Calculated properties

r²SCAN gives the lanthanum iron rhenium oxide La3Fe2Re2O12 (space group P1, #1) a volume of 12.7 Å³/atom.
r2SCAN+rVV10 predicts that NaMn2SbTe (space group P3m1, #156) has a calculated least direct gap of 1.00 eV.